First-principles data

| crystal | space group | case | method | remark | calculated band gap [eV] | experimental value |
|---|---|---|---|---|---|---|
| ordered Sn<sub>0.125</sub>Si<sub>0.875</sub>C | R3m, #160 | biaxially strained by +1% in the (0001) plane | DFT (PBE) | - | 0.8 | - |
| ordered Sn<sub>0.3</sub>Si<sub>0.7</sub> | I-4m2, #119 | -0.75% [001] uniaxial strain | r2SCAN meta-GGA | - | 0.0 | - |
| marcasite-type RuAs<sub>2</sub> | - | biaxially strained by +3% in the (001) plane | HSE06@PBE | doubtful: the k-points may have missed a band edge, or a crossing of bands | 1.1 | unstrained RuAs2 (Pnnm): optical gap = 0.8 eV (300 K, direct, approximate) |
| NaPF6 | R-3 | on the lattice of NaAsF6 | PBE0@PBE | - | 10.5 | - |
| LiZnAuSn | F-43m, #216 | pressure: 1.5 GPa | DFT-LDA | - | 0.0 | - |
| ordered Si<sub>0.375</sub>Ge<sub>0.625</sub> | Pmm2, #25 | - | GFN1-xTB (tight binding) | doubtful: the gap is so narrow that the bands may be crossed or inverted | 0.1 | - |
| perovskite KZnF3 | Pm-3m | +1% uniaxial strain along [001] | PBE+D3 | - | 3.7 | - |
| PbF<sub>4</sub> | I4/mmm, #139 | - | DFT-LDA | - | 1.9 | - |